DFT results

trigonal Ti3Cu4In2 (P-3m1, #164); DFT (r2SCAN); shear modulus 56.9 GPa; Young's modulus 148 GPa; Poisson ratio 0.30; density 7.59 g/cm³; hydrostatic bulk modulus 125 GPa; universal anisotropy index 1.6
orthorhombic MgVBO4 (Cmcm, #63); r2SCAN+U; largest spin moment within a sphere 1.50 μB; best other order less best altermagnet -1.9 meV per magnetic atom
orthorhombic HfTi2Ir (Immm, #71); DFT (r2SCAN); log moment slope with log volume 2.27; hydrostatic bulk modulus 155 GPa
rhombohedral RbSc(SeO3)(SeO4) (R-3m, #166); r2SCAN shifted to the HSE06 gap; refractive index at 589 nm (across c) 1.76; refractive index at 589 nm (along c) 1.67